DFT results

- orthorhombic LiNiOF in Pmc2₁, No. 26, (0 1 0)-oriented surface: r2SCAN+U surface energy per unit area 0.84 J m-2